* gaseous TiEt, name: ethyltitanium: B2GP-PLYP-D3(BJ)//ωB97X-D3(BJ) (remark: the doublet is spin-contaminated, so the true gap may differ much) ΔEel(quartet → doublet) 0.34 eV
* gaseous VO(OiPr)⁻, quartet, anion of: isopropoxooxovanadium: r2SCAN-D4//ωB97X-D3(BJ) (remark: the doublet is spin-contaminated, so the true gap may differ much) ΔEel(quartet → doublet) 0.39 eV
* gaseous Rh(O2CH)⁻, quartet, anion of: (formato)rhodium: PBE0-D3(BJ)//ωB97X-D3(BJ) (remark: the doublet is spin-contaminated, so the true gap may differ much; a ground state's spin is unsure) ΔEel(quartet → doublet) 0.10 eV
* gaseous RuF2(CO)2⁺, quartet, cation of: dicarbonyldifluororuthenium: PBE0-D3(BJ)//ωB97X-D3(BJ) ΔEel(quartet → doublet) 0.43 eV
* gaseous NbS, name: niobium monosulfide: PBE0-D3(BJ)//ωB97X-D3(BJ) (remark: the doublet is spin-contaminated, so the true gap may differ much) ΔEel(quartet → doublet) 0.55 eV
* gaseous MnCl(CO)2⁻, quartet, anion of: dicarbonylchloromanganese: r2SCAN-D4//ωB97X-D3(BJ) (remark: the doublet is spin-contaminated, so the true gap may differ much; a ground state's spin is unsure) ΔEel(quartet → doublet) -0.12 eV
* gaseous CoCp(N2)⁺, quartet, cation of: (cyclopentadienyl)(dinitrogen)cobalt: ωB97M-V//ωB97X-D3(BJ) (remark: the doublet is spin-contaminated, so the true gap may differ much) ΔEel(quartet → doublet) 0.34 eV
* gaseous Nb(NtBu)Br⁻, quartet, anion of: bromo(tert-butylimido)niobium: PBE0-D3(BJ)//ωB97X-D3(BJ) (remark: the doublet is spin-contaminated, so the true gap may differ much) ΔEel(quartet → doublet) 0.36 eV
* gaseous RuF2(OH), name: difluoro(hydroxo)ruthenium: PBE0-D3(BJ)//ωB97X-D3(BJ) ΔEel(quartet → doublet) 0.28 eV
* gaseous MoCp(NH2)⁺, quartet, cation of: amido(cyclopentadienyl)molybdenum: r2SCAN-D4//ωB97X-D3(BJ) (remark: the doublet is spin-contaminated, so the true gap may differ much) ΔEel(quartet → doublet) 0.46 eV
* gaseous Nb(O)H⁻, quartet, anion of: hydridooxoniobium: B2GP-PLYP-D3(BJ)//ωB97X-D3(BJ) (remark: the doublet is spin-contaminated, so the true gap may differ much; a ground state's spin is unsure) ΔEel(quartet → doublet) 0.05 eV
* gaseous WO⁻, quartet, anion of: tungsten monoxide: r2SCAN-D4//ωB97X-D3(BJ) (remark: the doublet is spin-contaminated, so the true gap may differ much) ΔEel(quartet → doublet) 0.13 eV
* gaseous IrMe⁺, quartet, cation of: methyliridium: r2SCAN-D4//ωB97X-D3(BJ) (remark: the doublet is spin-contaminated, so the true gap may differ much) ΔEel(quartet → doublet) 0.45 eV
* gaseous TaEt⁺, quartet, rearranged, cation of: ethyltantalum: ωB97M-V//ωB97X-D3(BJ) (remark: the doublet is spin-contaminated, so the true gap may differ much) ΔEel(quartet → doublet) 0.19 eV
* gaseous Ru(PhEt)⁻, quartet, anion of: (ethylbenzene)ruthenium: ωB97M-V//ωB97X-D3(BJ) (remark: the doublet is spin-contaminated, so the true gap may differ much) ΔEel(quartet → doublet) 0.25 eV
* gaseous WFCl2, name: dichlorofluorotungsten: B2GP-PLYP-D3(BJ)//ωB97X-D3(BJ) (remark: the doublet is spin-contaminated, so the true gap may differ much) ΔEel(quartet → doublet) 0.37 eV
* gaseous WCl4⁻, quartet, anion of: tungsten tetrachloride: r2SCAN-D4//ωB97X-D3(BJ) (remark: the doublet is spin-contaminated, so the true gap may differ much) ΔEel(quartet → doublet) 0.24 eV
* gaseous FeCp(NH2)⁺, quartet, cation of: amido(cyclopentadienyl)iron: B2GP-PLYP-D3(BJ)//ωB97X-D3(BJ) (remark: spin-contaminated; a structure keeps a stray imaginary mode) ΔEel(quartet → doublet) 0.15 eV, electronic energy of the sextet state with respect to the quartet state 0.00 eV
* gaseous RuFCl2, name: dichlorofluororuthenium: PBE0-D3(BJ)//ωB97X-D3(BJ) ΔEel(quartet → doublet) 0.50 eV
* gaseous IrCl⁻, quartet, anion of: iridium monochloride: ωB97M-V//ωB97X-D3(BJ) (remark: a ground state's spin is unsure) ΔEel(quartet → doublet) 0.08 eV
* gaseous Fe(C4H6)(CO)⁻, quartet, anion of: (butadiene)(carbonyl)iron: r2SCAN-D4//ωB97X-D3(BJ) (remark: the doublet is spin-contaminated, so the true gap may differ much) ΔEel(quartet → doublet) 0.15 eV
* gaseous Co(NH2)⁺, quartet, cation of: amidocobalt: ωB97M-V//ωB97X-D3(BJ) (remark: the doublet is spin-contaminated, so the true gap may differ much) ΔEel(quartet → doublet) 0.56 eV
* gaseous Nb(NtBu)H⁻, quartet, anion of: (tert-butylimido)hydridoniobium: PBE0-D3(BJ)//ωB97X-D3(BJ) (remark: the doublet is spin-contaminated, so the true gap may differ much; a ground state's spin is unsure) ΔEel(quartet → doublet) 0.10 eV
* gaseous MoCpBr⁺, quartet, cation of: bromo(cyclopentadienyl)molybdenum: ωB97M-V//ωB97X-D3(BJ) (remark: the doublet is spin-contaminated, so the true gap may differ much) ΔEel(quartet → doublet) 0.54 eV